{"formula": "MnCu2SiSe4", "sg": "Pmn2_1, No. 31", "case": "neutral selenium vacancy (V_Se), under Se-rich growth conditions, 2a site at x = 0, y = 0.65, z = 0.62", "xc": "r²SCAN", "formation energy [eV]": 2.89}
{"formula": "MoZnBa2O6", "sg": "Fm-3m, No. 225", "case": "oxygen vacancy (V_O)", "xc": "r²SCAN with HSE06 band edges", "remark": "further charges may be stable", "(+2/+1) thermodynamic transition level above the valence band edge [eV]": 2.77, "(+2/+1) thermodynamic transition level below the conduction band edge [eV]": 0.85}